MoWGe₂Si₂ (Amm2), neutral vacancy on the germanium sublattice (next to 2 Ge, 2 Mo, 3 Si and 3 W), 36-site supercell / DFT (r2SCAN) / electronic density of states near the Fermi level (within about 0.4 eV) 0.305 states/eV per atom
RhCo3 (P-6m2) / DFT-PBE / electronic density of states near the Fermi level (within about 0.4 eV) 1.117 states/eV per atom / spin polarization near EF -36.96 % / largest atomic spin magnetic moment 1.789 μB
WTaC₂ (Pmm2) / r2SCAN+rVV10 / electronic density of states near the Fermi level (within about 0.4 eV) 0.538 states/eV per atom
NbO (Pm-3m), Sb substituting for Nb, 16.7% Sb / LAK / electronic density of states near the Fermi level (within about 0.4 eV) 0.298 states/eV per atom
B2 YMg (Pm3̄m) / DFT-PBE / electronic density of states near the Fermi level (within about 0.4 eV) 1.055 states/eV per atom
TiZr₂N₃ (P3̄m1) / DFT-PBEsol / electronic density of states near the Fermi level (within about 0.4 eV) 0.348 states/eV per atom
ThAl4C4 (I4/m), Zn substituting for Al, 1 in 12 / DFT (r2SCAN) / electronic density of states near the Fermi level (within about 0.4 eV) 0.247 states/eV per atom
Ru₂HfSrSi₂ (P4mm), neutral antisite silicon on the ruthenium sublattice, 24-site supercell / DFT-PBEsol / electronic density of states near the Fermi level (within about 0.4 eV) 0.606 states/eV per atom
Ag₅Au (P3̄m1) / DFT-PBE (remark: doubtful) / electronic density of states near the Fermi level (within about 0.4 eV) 0.249 states/eV per atom
molybdenum (Im3̄m), substitutional tungsten atom, 12.5% W doping / DFT-PBEsol / electronic density of states near the Fermi level (within about 0.4 eV) 0.637 states/eV per atom
CSi₅ (C2/m) / GFN1-xTB (tight binding) / electronic density of states near the Fermi level (within about 0.4 eV) 0.148 states/eV per atom
La2CuAl7 (P4mm) / DFT (r2SCAN) / electronic density of states near the Fermi level (within about 0.4 eV) 0.345 states/eV per atom
Al2CS (R-3m), neutral S vacancy, 28-atom cell / DFT-PBE (remark: doubtful: the average over energy may be far from the value at the Fermi level itself, and can even change the other way) / electronic density of states near the Fermi level (within about 0.4 eV) 0.058 states/eV per atom
CdSnSeTe (R3m) / revPBE / electronic density of states near the Fermi level (within about 0.4 eV) 0.166 states/eV per atom
Al₁₀MoW (P312), gallium substituting for aluminum (site 3 of 5), 1/30 substitution / DFT-PBE / electronic density of states near the Fermi level (within about 0.4 eV) 0.193 states/eV per atom
FeCo3Pd2 (P3m1), Cu substituting for Fe (next to 6 Fe and 6 Pd), 16.7% Cu / DFT-PBEsol / electronic density of states near the Fermi level (within about 0.4 eV) 1.092 states/eV per atom / spin polarization near EF -46.74 % / total spin moment ms of the cell 45.72 μB / largest atomic spin magnetic moment 2.881 μB
PdCu3 (P4/mmm), Au substituting for Pd, under -2% of biaxial strain in the (001) plane, 12.5% Au / DFT-PBEsol / electronic density of states near the Fermi level (within about 0.4 eV) 0.315 states/eV per atom
CoWSi₄ (P4/mmm), neutral native cobalt interstitial, 24-site supercell / WC / electronic density of states near the Fermi level (within about 0.4 eV) 0.364 states/eV per atom / total spin moment ms of the cell 0.001 μB / largest atomic spin magnetic moment 0.000 μB
MoW₂NbSe₈ (P6̄m2), neutral antisite molybdenum on the tungsten sublattice, 36-site supercell / r2SCAN+D3(BJ) / electronic density of states near the Fermi level (within about 0.4 eV) 0.226 states/eV per atom
AgYGe (P31m) / DFT (r2SCAN) / electronic density of states near the Fermi level (within about 0.4 eV) 0.140 states/eV per atom
Sn₅Na (P4̄2₁m) / AM05 (remark: doubtful) / electronic density of states near the Fermi level (within about 0.4 eV) 0.244 states/eV per atom
Pt2Al3 (P-3m1), Ge substituting for Al (11-fold site), 1 in 18 / DFT-PBEsol / electronic density of states near the Fermi level (within about 0.4 eV) 0.188 states/eV per atom
TiNb (Cmmm), neutral Nb vacancy, 32-atom cell / DFT-PBEsol / electronic density of states near the Fermi level (within about 0.4 eV) 1.633 states/eV per atom
Al₉Nb₃Ti₄ (P4/mmm), hafnium substituting for titanium (site 2 of 3), 1/8 substitution / optB88-vdW / electronic density of states near the Fermi level (within about 0.4 eV) 0.626 states/eV per atom
WNbSe₄ (P3̄m1) / GFN1-xTB (tight binding) / electronic density of states near the Fermi level (within about 0.4 eV) 0.571 states/eV per atom
TaNb5N6 (P-62m) / r2SCAN+rVV10 / electronic density of states near the Fermi level (within about 0.4 eV) 0.176 states/eV per atom
SnNiAg₂ (P4/nmm), neutral antisite silver on the tin sublattice, 32-site supercell / DFT-PBE / electronic density of states near the Fermi level (within about 0.4 eV) 0.463 states/eV per atom
MgLi₁₁ (P6̄m2), neutral vacancy on the lithium sublattice (site 3 of 6), 48-site supercell / DFT-PBEsol / electronic density of states near the Fermi level (within about 0.4 eV) 0.460 states/eV per atom
nickel cobalt sulphide (I4₁/amd), platinum substituting for cobalt, 1/8 substitution / DFT-PBEsol / electronic density of states near the Fermi level (within about 0.4 eV) 0.510 states/eV per atom
AlTi₃O₆ (R3) / DFT-PBEsol / electronic density of states near the Fermi level (within about 0.4 eV) 0.565 states/eV per atom / enthalpy of mixing ΔH_mix from the R3̄c end members Al₂O₃ and Ti₂O₃ 74.60 meV per atom
Ti₂SiGe (Pmmm) / DFT-PBEsol / electronic density of states near the Fermi level (within about 0.4 eV) 0.629 states/eV per atom
HfTi4N5 (R-3m) / DFT (r2SCAN) / electronic density of states near the Fermi level (within about 0.4 eV) 0.400 states/eV per atom